Computed values

| compound | symmetry | system | functional | remark | defect formation enthalpy ΔH$_f$ [eV] |
|---|---|---|---|---|---|
| Zr5Ti3N8 | Cmm2 | neutral Zr vacancy (site 4 of 4), 32-atom cell, from the pure elements | vdW-DF3-opt1 | doubtful: it includes the strain energy of another functional's geometry | 3.37 |
| Nb14 Rh1 Ta1 | P4/mmm, No. 123 | neutral niobium-site vacancy (site 1 of 5), 32-atom cell, μ$_i$ = μ$_i$(pure element) | PET-OMAD-S (machine-learned potential) | - | 2.76 |